Q: What does r2SCAN+rVV10 give for ZrO$_{2}$ with the monoclinic P21/c structure, Ca acceptors on 6.25% of the cation sublattice, O-site vacancies (3.12%) providing charge compensation (epitaxially strained to the (001) plane of the polar phase at +2% biaxial strain, in its own lowest-energy orientation, single Zr$_{30}$Ca$_{2}$O$_{62}$ SQS)?
A: The average effective coordination number of Ca is 5.9, the mean Ca bond length is 2.264 angstrom, the average effective coordination number of Zr is 6.5, the mean Zr bond length is 2.135 angstrom, the average effective coordination number of O is 3.4 and the mean O bond length is 2.141 angstrom.

Task: estimate the r2SCAN+rVV10 result for the tetragonal polymorph of ZrO$_{2}$ (P42/nmc) with 6.25% of its cation sites taken by Ca and 6.25% by Mo (zero pressure, one Zr$_{28}$Ca$_{2}$Mo$_{2}$O$_{64}$ SQS).
Answer: average effective coordination number of Ca 7.7, mean Ca bond length 2.359 angstrom, average effective coordination number of Zr 6.6, mean Zr bond length 2.150 angstrom, average effective coordination number of Mo 4.1 and mean Mo bond length 1.806 angstrom

Q: What does r2SCAN+rVV10 give for a rock-salt CaO supercell with 4 of its 16 Ca atoms replaced by Ba (one SQS supercell relaxed to zero stress, P1 symmetry) (remark: not checked against measurements)?
A: The effective CN of Ca atoms is 5.6, the max. Ca displacement from ideal site is 0.29 angstrom and the max. O displacement from ideal site is 0.40 angstrom.

Q: What does r2SCAN+rVV10 give for Hf$_{0.5}$Zr$_{0.5}$O$_{2}$:(Ca,W) in the polar Pca2₁ phase, on 3.12% and 3.12% of cation sites respectively (zero pressure, one Hf$_{15}$Zr$_{15}$CaWO$_{64}$ SQS)?
A: The average effective coordination number of Ca is 6.8, the mean Ca bond length is 2.296 angstrom, the average effective coordination number of Hf is 6.7, the mean Hf bond length is 2.131 angstrom, the average effective coordination number of Zr is 6.7 and the mean Zr bond length is 2.141 angstrom.